formula & space group & method & mixing energy relative to CsRb₄I₅ and CsRb₄Cl₅ in the Immm structure [meV per atom] \\
\hline
orthorhombic CsRb₄ICl₄ & Imm2 & r2SCAN+D3(BJ)-ATM & 16.28 \\